DFT results

W2Al in I4/mmm
functional: DFT-r2SCAN
magnetic moment: 0.00 μ_B/atom

BiCuSe₂ in Pnma, No. 62
functional: DFT-r2SCAN
density ρ: 7.12 g/cm³
E_hull (compound itself excluded from the hull): 18 meV atom⁻¹
atomisation energy per atom: 3.12 eV per atom

ZnBeIn4S8 in F-43m
functional: MPB, on r2SCAN with the gap of HSE06
shortest wavelength with anomalous dispersion in a waveguide: 673 nm

HNZr in P2₁/m, No. 11
functional: DFT-r2SCAN
density ρ: 4.82 g/cm³
E_hull (compound itself excluded from the hull): 111 meV atom⁻¹
atomisation energy per atom: 5.48 eV per atom

TiTaB2 in I41md
functional: r2SCAN, with independent particles
k (film, λ = 193 nm): 2.10
n_film(193 nm): 2.14
film thickness required to reach an optical density of 3 at 193 nm: 50 nm

AsLa₂LiO₆ in P1̄, No. 2
functional: DFT-r2SCAN
cell volume per atom: 14.0 Å³/atom

GaNi₃O₇ in P1̄, No. 2, gap: own, wavelength: 365, period: 100, width: 30, height: 150
functional: Meep, on r2SCAN
wire-grid PER at 365 nm: 20.8 dB
wire-grid polarizer transmittance at 365 nm: 66 %

ordered PtSe₁.₅S₀.₅ in P3̄m1, No. 164
functional: HSE06+D3
formation energy per atom: -0.44 eV per atom